r2SCAN predicts that the SnY5Se5(010) surface (No. 12) (remark: on (010), N next to Y, H to Sn and Y) has a r2SCAN NH3* dissociation barrier of 1.31 eV, a dissociative adsorption barrier of gas-phase NH3 (r2SCAN) of 0.22 eV, a dissociative chemisorption energy of NH3 with fragments on neighbouring sites at the r²SCAN level of -0.27 eV and a TS energy for NH3 bond scission calculated with the r2SCAN meta-GGA of 0.219 eV.

r2SCAN gives the TlCo2Th2(201) surface (No. 127) (remark: on (201), N next to Co and Th, H to Co) a r2SCAN NH3* dissociation barrier of 0.67 eV and a TS energy for NH3 bond scission calculated with the r2SCAN meta-GGA of -0.149 eV.

r2SCAN gives the LaGe(001) surface (No. 62) (remark: on (001), N next to La, H to Ge and La) a r2SCAN NH3* dissociation barrier of 0.60 eV.

r2SCAN predicts that the Zn2MnBa2As2O2(105) surface (No. 139) (remark: on (105), N next to Mn, H to Mn and O) has a r2SCAN NH3* dissociation barrier of 0.24 eV and a TS energy for NH3 bond scission calculated with the r2SCAN meta-GGA of -0.419 eV.

r2SCAN gives the CaBaSb3(101) surface (No. 52) (remark: on (101), N next to Ba and Ca, H to Ba and Sb) a r2SCAN NH3* dissociation barrier of 1.28 eV, a dissociative adsorption barrier of gas-phase NH3 (r2SCAN) of 0.40 eV and a TS energy for NH3 bond scission calculated with the r2SCAN meta-GGA of 0.401 eV.

r2SCAN gives the Ti2HfP(110) surface (No. 86) (remark: on (110), N next to Hf and Ti, H to Ti) a r2SCAN NH3* dissociation barrier of 0.48 eV and a TS energy for NH3 bond scission calculated with the r2SCAN meta-GGA of -0.609 eV.

r2SCAN predicts that the MoTi7N8(100) surface (No. 225) (remark: on the Ti3MoN4 side of (100), N next to Mo, H to Mo and N) has a r2SCAN NH3* dissociation barrier of 0.93 eV and a TS energy for NH3 bond scission calculated with the r2SCAN meta-GGA of -0.071 eV.

r2SCAN predicts that the Y2AsS(10-14) surface (No. 166) (remark: on (10−14), N next to Y, H to As and Y) has a r2SCAN NH3* dissociation barrier of 1.49 eV, a dissociative adsorption barrier of gas-phase NH3 (r2SCAN) of 0.56 eV and a TS energy for NH3 bond scission calculated with the r2SCAN meta-GGA of 0.557 eV.

r2SCAN predicts that the C40 TiSi2(11-21) surface (No. 180) (remark: on (11−21), N next to Ti, H to Si and Ti) has a r2SCAN NH3* dissociation barrier of 1.18 eV, a TS energy for NH3 bond scission calculated with the r2SCAN meta-GGA of -0.163 eV and a dissociative chemisorption energy of NH3 with fragments on neighbouring sites at the r²SCAN level of -0.90 eV.

r2SCAN predicts that the HgGd2(110) surface (No. 139) (remark: on (110), next to Gd) has a r2SCAN NH3* dissociation barrier of 0.68 eV, a dissociative chemisorption energy of NH3 with fragments on neighbouring sites at the r²SCAN level of -2.20 eV and a TS energy for NH3 bond scission calculated with the r2SCAN meta-GGA of -0.19 eV.

r2SCAN gives the Ga3Co2Ho(100) surface (No. 63) (remark: on the HoGa side of (100), N next to Ho, H to Ga and Ho) a r2SCAN NH3* dissociation barrier of 0.73 eV, a TS energy for NH3 bond scission calculated with the r2SCAN meta-GGA of -0.379 eV and a dissociative chemisorption energy of NH3 with fragments on neighbouring sites at the r²SCAN level of -1.96 eV.

r2SCAN predicts that the (001) surface of Hf2GeAs3 (P-4m2) (remark: on (001), N next to Hf, H to As) has a r2SCAN NH3* dissociation barrier of 1.52 eV, a dissociative adsorption barrier of gas-phase NH3 (r2SCAN) of 0.76 eV, a dissociative chemisorption energy of NH3 with fragments on neighbouring sites at the r²SCAN level of 0.39 eV and a TS energy for NH3 bond scission calculated with the r2SCAN meta-GGA of 0.758 eV.

r2SCAN gives the (100) surface of antiperovskite Ca3SnO (Pm-3m) (remark: on (100), N next to Ca, H to O) a r2SCAN NH3* dissociation barrier of 0.28 eV, a TS energy for NH3 bond scission calculated with the r2SCAN meta-GGA of -0.564 eV and a dissociative chemisorption energy of NH3 with fragments on neighbouring sites at the r²SCAN level of -1.01 eV.

r2SCAN predicts that the (11-21) surface of LaMgGa (P-62m) (remark: on the LaGa side of (11−21), next to La) has a r2SCAN NH3* dissociation barrier of 0.71 eV and a TS energy for NH3 bond scission calculated with the r2SCAN meta-GGA of -0.148 eV.

r2SCAN predicts that the CrB-type NbB(111) surface (No. 63) (remark: on (111), next to Nb) has a r2SCAN NH3* dissociation barrier of 0.92 eV and a TS energy for NH3 bond scission calculated with the r2SCAN meta-GGA of -0.307 eV.

r2SCAN predicts that the (20-1) surface of Cu2TiTe3 (C2/m) (remark: on (20−1), N next to Ti, H to Te and Ti) has a r2SCAN NH3* dissociation barrier of 1.99 eV, a dissociative adsorption barrier of gas-phase NH3 (r2SCAN) of 1.09 eV, a dissociative chemisorption energy of NH3 with fragments on neighbouring sites at the r²SCAN level of 1.02 eV and a TS energy for NH3 bond scission calculated with the r2SCAN meta-GGA of 1.09 eV.

r2SCAN predicts that the MnGdB4(211) surface (No. 55) (remark: on (211), N next to Gd, H to B and Gd) has a r2SCAN NH3* dissociation barrier of 0.71 eV, a dissociative chemisorption energy of NH3 with fragments on neighbouring sites at the r²SCAN level of -1.25 eV and a TS energy for NH3 bond scission calculated with the r2SCAN meta-GGA of -0.287 eV.

r2SCAN predicts that the (112) surface of BaZnIn3 (I4mm) (remark: on the In side of (112), next to Ba and In) has a r2SCAN NH3* dissociation barrier of 1.50 eV, a dissociative adsorption barrier of gas-phase NH3 (r2SCAN) of 0.86 eV, a dissociative chemisorption energy of NH3 with fragments on neighbouring sites at the r²SCAN level of -0.23 eV and a TS energy for NH3 bond scission calculated with the r2SCAN meta-GGA of 0.857 eV.

r2SCAN gives the Re4As5S4(100) surface (No. 216) (remark: on (100), N next to Re, H to As) a r2SCAN NH3* dissociation barrier of 1.41 eV, a dissociative adsorption barrier of gas-phase NH3 (r2SCAN) of 0.21 eV, a dissociative chemisorption energy of NH3 with fragments on neighbouring sites at the r²SCAN level of -0.18 eV and a TS energy for NH3 bond scission calculated with the r2SCAN meta-GGA of 0.214 eV.

r2SCAN predicts that the Zn16Cu7Zr6(111) surface (No. 225) (remark: on the ZrZn side of (111), next to Zr) has a r2SCAN NH3* dissociation barrier of 0.68 eV, a TS energy for NH3 bond scission calculated with the r2SCAN meta-GGA of -0.564 eV and a dissociative chemisorption energy of NH3 with fragments on neighbouring sites at the r²SCAN level of -2.28 eV.

r2SCAN gives the TiZrB2(001) surface (No. 38) (remark: on the Ti side of (001), N next to Ti, H to B and Ti) a r2SCAN NH3* dissociation barrier of 0.72 eV, a TS energy for NH3 bond scission calculated with the r2SCAN meta-GGA of -0.318 eV and a dissociative chemisorption energy of NH3 with fragments on neighbouring sites at the r²SCAN level of -2.06 eV.

r2SCAN predicts that the AlZn3Ba4(001) surface (No. 25) (remark: on the first side of (001), N next to Ba, H to Ba and Zn) has a r2SCAN NH3* dissociation barrier of 0.80 eV, a dissociative adsorption barrier of gas-phase NH3 (r2SCAN) of 0.26 eV, a dissociative chemisorption energy of NH3 with fragments on neighbouring sites at the r²SCAN level of -1.68 eV and a TS energy for NH3 bond scission calculated with the r2SCAN meta-GGA of 0.255 eV.

r2SCAN predicts that the (10-12) surface of CaHf2P3 (P-3m1) (remark: on (10−12), N next to Hf, H to Hf and P) has a r2SCAN NH3* dissociation barrier of 1.40 eV, a dissociative adsorption barrier of gas-phase NH3 (r2SCAN) of 0.25 eV and a TS energy for NH3 bond scission calculated with the r2SCAN meta-GGA of 0.248 eV.